DFT results

| formula | symmetry | system | theory | remark | change in the work of rigid separation from the pure host value, per hydrogen atom [eV] | maximum traction under rigid separation (estimated at the r2SCAN peak-traction opening) [GPa] | estimated change in peak cohesive stress (σ_max − σ_max,pure)/σ_max,pure at the r2SCAN peak-traction opening [%] |
|---|---|---|---|---|---|---|---|
| elemental ruthenium | P63/mmc | cleavage through a sheet of interstitial H in the (0001) plane, 5.26 H per nm² or 1 per 3 primitive cells of the plane, neutral cell, cut between atomic planes 2.13 Å apart | PBEsol on rescaled r²SCAN geometries | not checked against measurements | -1.04 | 38.1 | -9.5 |